Task: estimate the PBEsol result for SrClBr (P4/nmm, No. 129) (remark: without LO-TO splitting).
Answer: highest Γ-point phonon frequency 174 1/cm

Task: estimate the PET-MAD-S 1.6 (machine-learned potential) result for CuGeTe (Pmn21) (remark: without LO-TO splitting).
Answer: highest Γ-point phonon frequency 196 1/cm

Task: estimate the PET-MAD-S 1.6+D3(BJ) (machine-learned potential) result for Ca2Zn3Se4Te (Imm2, No. 44) (remark: without LO-TO splitting).
Answer: highest Γ-point phonon frequency 291 1/cm

Task: estimate the PET-MAD-S 1.6 (machine-learned potential) result for Sn2Se5 (C2/m, No. 12) (remark: without LO-TO splitting).
Answer: highest Γ-point phonon frequency 233 1/cm

Q: What does PBEsol give for CuGaSn (F-43m, No. 216) (remark: without LO-TO splitting)?
A: The highest Γ-point phonon frequency is 169 1/cm.

Task: estimate the SevenNet-l3i5 (machine-learned potential) result for HfCuCd (P4/nmm, No. 129) (remark: without LO-TO splitting).
Answer: highest Γ-point phonon frequency 207 1/cm

Q: What does HSE06 give for Ga2AlBP4 (P3m1, No. 156) ((10-10) biaxial strain, ε = -1.5%) (remark: without LO-TO splitting)?
A: The highest Γ-point phonon frequency is 730 1/cm.

Task: estimate the SevenNet-0 (machine-learned potential) result for Mg3ZnGa2Al3 (P-62m, No. 189) (remark: without LO-TO splitting).
Answer: highest Γ-point phonon frequency 265 1/cm